Simulation summary

When Ge15Si (Pm) (-4.5% uniaxial strain along [010]) is calculated with Tersoff (force field), the cell volume per atom is 21.9 Å³/atom.